Simulation summary

Task: estimate the r²SCAN result for tetragonal Sr3Zr2O7 [I4/mmm].
Answer: formation energy -3.45 eV per atom

Task: estimate the r2SCAN+rVV10 result for tetragonal Zn4P2BrCl [I-42m] (face: (0 0 1)).
Answer: share of the equilibrium shape on {001} 20 %